DFT (PBEsol) run on rhombohedral perovskite lanthanum aluminium oxide, As hopping between interstitial positions, path: the lowest for long-range travel, charge +3 (remark: rough, as the host's stress is far from linear; an unconfirmed saddle; not checked against measurements) finished: activation volume for migration (positive when the barrier increases with pressure) = -0.4 Å^3, dE_m/dε for in-plane biaxial strain, (001) plane (ε > 0 in tension) = 14 meV/%, lower limit over orientations of the slope of hopping barrier versus tensile strain, uniaxial loading along [100] = -51 meV/%, upper limit over orientations of the slope of hopping barrier versus tensile strain, uniaxial loading along [100] = 107 meV/%
DFT (PBEsol) run on alpha-quartz germanium(IV) oxide [P3121, no. 152], diffusion of O-site S via O vacancies, path: the lowest for long-range travel along one line, charge +2 (remark: a rival form or path lies close; depends on the cell's size; not checked against measurements) finished: activation volume for migration (positive when the barrier increases with pressure) = -10.2 Å^3, dE_m/dε for in-plane biaxial strain, (001) plane (ε > 0 in tension) = -12 meV/%, lower limit over orientations of the slope of hopping barrier versus tensile strain, uniaxial loading along [100] = -90 meV/%, upper limit over orientations of the slope of hopping barrier versus tensile strain, uniaxial loading along [100] = 61 meV/%